{"formula": "m-HfO2", "case": "Y atom occupying a Hf lattice site adjacent to Li at an interstitial site, charge -1, spin 1/2, about C1 symmetry, nucleus: Hf with 7 O at 2.05 to 2.23 Å, 3.31 Å from the atom with the most spin", "xc": "hybrid DFT (HSE06)", "remark": "hardly checked against measurements for such a metal; this charge is never the stable one; the orbital term is left out, and may be large; the isotropic part lacks core polarization", "principal ¹⁷⁷Hf hyperfine value (smallest in size) [MHz]": 15.0, "principal ¹⁷⁷Hf hyperfine value (middle in size) [MHz]": 17.2, "principal ¹⁷⁷Hf hyperfine value (largest in size) [MHz]": 17.9}